DFT (r2SCAN) gives Fr2RaZn3F12 in R-3m, no. 166 a Fermi-level density of states of 0.23 per eV per atom. DFT (r2SCAN) gives Sc2Pd3Cu2 in C2/m, no. 12 a Fermi-level density of states of 0.46 per eV per atom. DFT (r2SCAN) predicts that HfZr14Ta in Amm2 has a Fermi-level density of states of 1.09 per eV per atom. DFT (r2SCAN) gives Cu5Zn in P-62m, no. 189 a Fermi-level density of states of 0.27 per eV per atom. DFT (r2SCAN) predicts that NbNiGe in Pnma, no. 62 has a Fermi-level density of states of 0.55 per eV per atom. DFT (r2SCAN) predicts that Y8Ag2Ga in C2/m, no. 12 has a Fermi-level density of states of 0.59 per eV per atom. DFT (r2SCAN) predicts that Ni2Rh2GeSi in Pmc21, no. 26 has a Fermi-level density of states of 0.65 per eV per atom. DFT (r2SCAN) gives V6RhCu in Pm-3, no. 200 a Fermi-level density of states of 0.87 per eV per atom. DFT (r2SCAN) predicts that CrMnPd4Ga2 in P4/mmm, no. 123 has a Fermi-level density of states of 0.35 per eV per atom. DFT (r2SCAN) predicts that Pt8Ga2Si in C2/m, no. 12 has a Fermi-level density of states of 0.40 per eV per atom. DFT (r2SCAN) gives Nb4Rh in R-3m, no. 166 a Fermi-level density of states of 0.76 per eV per atom. r2SCAN+rVV10 gives alpha-gold monoselenide a Fermi-level density of states of 0.10 per eV per atom. r2SCAN+rVV10 gives La6RuIr2Cl3 in C2/m, no. 12 a Fermi-level density of states of 0.36 per eV per atom. DFT (r2SCAN) gives Ni3Cu3Zn2B in P-62m, no. 189 a Fermi-level density of states of 0.39 per eV per atom. r2SCAN+U predicts that Ba2LaTi3O9 in Cmmm has a Fermi-level density of states of 0.15 per eV per atom. DFT (r2SCAN) predicts that LiCdZnF6 in P42nm has a Fermi-level density of states of 0.26 per eV per atom. DFT (r2SCAN) predicts that ordered Sr0.5Ca0.5Rh2 in F-43m, no. 216 has a Fermi-level density of states of 1.21 per eV per atom. DFT (r2SCAN) predicts that WMnRh6 in P4/mmm has a Fermi-level density of states of 0.67 per eV per atom. DFT (r2SCAN) gives YPt3Cu2 in P6/mmm, no. 191 a Fermi-level density of states of 0.49 per eV per atom. DFT (r2SCAN) gives LaCu2GaSi in I4mm a Fermi-level density of states of 0.37 per eV per atom. DFT (r2SCAN) gives La5RuIn2 in Pbam, no. 55 a Fermi-level density of states of 0.91 per eV per atom. r2SCAN+U predicts that CaNiO3 in R-3c, no. 167 has a Fermi-level density of states of 0.30 per eV per atom. DFT (r2SCAN) gives Ba4Ag3Au in Pm, no. 6 a Fermi-level density of states of 0.64 per eV per atom. DFT (r2SCAN) gives ScHf5C6 in C2/m, no. 12 a Fermi-level density of states of 0.23 per eV per atom. r2SCAN+rVV10 predicts that Ba3Bi2Sb4 in C2/m, no. 12 has a Fermi-level density of states of 0.18 per eV per atom. DFT (r2SCAN) predicts that LaRuAl3 in P63/mmc, no. 194 has a Fermi-level density of states of 0.22 per eV per atom. DFT (r2SCAN) predicts that MgCu6Al6 in Immm, no. 71 has a Fermi-level density of states of 0.28 per eV per atom. DFT (r2SCAN) predicts that Sc6PdIn5 in Cmmm, no. 65 has a Fermi-level density of states of 0.71 per eV per atom. r2SCAN+rVV10 predicts that Sc3Bi2Te in Fddd, no. 70 has a Fermi-level density of states of 0.40 per eV per atom. DFT (r2SCAN) gives Co3Ir2 in P2/c a Fermi-level density of states of 0.86 per eV per atom. DFT (r2SCAN) gives SrIn4Ge2 in Cmmm a Fermi-level density of states of 0.45 per eV per atom. DFT (r2SCAN) gives La2Rh4GeAs3 in P-4m2 a Fermi-level density of states of 0.58 per eV per atom.